Computed values

| Crystal | System | Theory | Remark | Principal ¹⁷⁷Hf hyperfine value (smallest in size) [MHz] | Principal ¹⁷⁷Hf hyperfine value (middle in size) [MHz] | Principal ¹⁷⁷Hf hyperfine value (largest in size) [MHz] |
|---|---|---|---|---|---|---|
| monoclinic hafnia | complex of an aluminum-for-hafnium substitution and a lithium interstitial, charge +1, spin 1/2, about C1 symmetry, nucleus: Hf with 7 O at 2.05 to 2.23 Å, 2.2 Å from the atom with the most spin | DFT-HSE06 | the isotropic part lacks core polarization | -21.9 | -24.0 | -25.2 |